DFT results

CdMnTe2(11-20) surface (P-3m1), 6.1 Å film by DFT (LDA) → mean distance to the nearest neighbour 2.675 Å, distance between the film's outermost nuclei 4.485 Å, shortest distance between two atoms 2.618 Å
ordered Zr0.5Ti0.5O2(100) surface (I-4m2), 7.8 Å film by DFT-PBE → mean distance to the nearest neighbour 1.920 Å, distance between the film's outermost nuclei 6.651 Å, shortest distance between two atoms 1.778 Å
Cs2O(11-20) surface (R-3m), 8.5 Å film by DFT-PBE → mean distance to the nearest neighbour 2.662 Å, distance between the film's outermost nuclei 6.865 Å, shortest distance between two atoms 2.605 Å
MgGeN2(11-20) surface (R3m), 9.6 Å film by DFT (r2SCAN) → mean distance to the nearest neighbour 1.853 Å, distance between the film's outermost nuclei 8.523 Å, shortest distance between two atoms 1.724 Å
CrNbS4, sheet by DFT-PBEsol → mean distance to the nearest neighbour 2.360 Å, height between the outermost atoms 3.024 Å, lattice constant a 3.301 Å, lattice constant b 5.565 Å, mean distance from S to its 3 nearest neighbours 2.394 Å
zinc-blende GaN(110) surface (F-43m), 8.0 Å film by DFT-PBE → mean distance to the nearest neighbour 1.922 Å, distance between the film's outermost nuclei 6.508 Å, shortest distance between two atoms 1.862 Å
PtPdGeSi(100) surface (Pmn21), 7.1 Å film by DFT-PBEsol → mean distance to the nearest neighbour 2.405 Å, distance between the film's outermost nuclei 5.493 Å, shortest distance between two atoms 2.337 Å
karrooite (MgTi2O5) (Cmcm), (001) face, 15.0 Å film by DFT-PBEsol → mean distance to the nearest neighbour 1.857 Å, distance between the film's outermost nuclei 13.96 Å, shortest distance between two atoms 1.679 Å
V2RhCoGe2(100) surface (Pmn21), 3.7 Å film by DFT-PBEsol → mean distance to the nearest neighbour 2.334 Å, distance between the film's outermost nuclei 2.864 Å, shortest distance between two atoms 2.166 Å
AgCuAs2S2(100) surface (Pmn21), 5.7 Å film by DFT-PBEsol → mean distance to the nearest neighbour 2.247 Å, distance between the film's outermost nuclei 4.287 Å, shortest distance between two atoms 2.160 Å
PdNiGeSi(100) surface (Pmn21), 5.2 Å film by DFT-PBEsol → mean distance to the nearest neighbour 2.306 Å, distance between the film's outermost nuclei 3.465 Å, shortest distance between two atoms 2.244 Å
AgTcO4(001) surface (I41/a), 5.5 Å film by DFT (LDA) → mean distance to the nearest neighbour 1.813 Å, distance between the film's outermost nuclei 4.708 Å, shortest distance between two atoms 1.701 Å
ordered NiS0.5Se0.5(11-20) surface (P-6m2), 5.4 Å film by DFT-PBE → mean distance to the nearest neighbour 2.285 Å, distance between the film's outermost nuclei 3.719 Å, shortest distance between two atoms 2.249 Å
TiSiGe(110) surface (F222), 6.3 Å film by DFT-PBEsol → mean distance to the nearest neighbour 2.447 Å, distance between the film's outermost nuclei 5.894 Å, shortest distance between two atoms 2.394 Å
LaYSi(100) surface (I4/mmm), 6.7 Å film by DFT-PBEsol → mean distance to the nearest neighbour 3.003 Å, distance between the film's outermost nuclei 5.371 Å, shortest distance between two atoms 2.852 Å
TiNbO4(100) surface (I-4m2), 5.9 Å film by DFT-PBEsol → mean distance to the nearest neighbour 1.894 Å, distance between the film's outermost nuclei 4.732 Å, shortest distance between two atoms 1.794 Å